Calculated properties

Within r2SCAN meta-GGA, missing oxygen atom in amorphous In-Ga-Zn oxide with In, Ga and Zn in the atomic ratio 1:2:1 (171-atom sample no. 7, Fermi level at the conduction band minimum, against ½O2) (remark: a learned potential made the glass; not checked against measurements) is found to have a sum of the lowest formation energy and the long-range migration barrier, charge +2 of 3.95 eV.
Within ωB97M-V//ωB97X-D3(BJ), the gas-phase dissociation Nb(O)Me3⁻ → Nb(O)Me2 + CH3⁻ (remark: not checked against measurements) is found to have a fragmentation energy at 0 K of 3.76 eV.
An In atom (with a share of the trapped electrons; neighbours O at 2.29, 2.41 and 2.50 Å; nearest metal Zn at 3.04 Å; 2.51 Å from the defect) at interstitial H (charge -1; as a hydroxyl; nearest metals In at 2.5 Å, In at 2.7 Å, Zn at 2.8 Å, In at 2.8 Å and In at 3.1 Å) in a-InGaZnO4 (low density, 5.24 g/cc) was studied in r2SCAN meta-GGA (remark: such values missed their lab check, which had only other elements; a learned potential made the glass; metals trap two of the electrons, and in HSE06 such forms are almost never as stable as charge +1; includes a lasting rearrangement of the glass), where its ¹¹⁵In NQCC (C_Q) equals -185 MHz and its η_Q equals 0.52.
the H2O2 + Si(OH)(GeH3)3 reaction yielding H2O + Si(OH)(GeH3)2(OGeH3) in water (undissociated molecules at 1 mol/L in pure water, no explicit solvent) was studied in PBE0-D3(BJ)/SMD//B3LYP-D4 (remark: checked against only a few measurements), where its free-energy change ΔG from reactants to products at 25 °C equals -423.2 kJ mol⁻¹.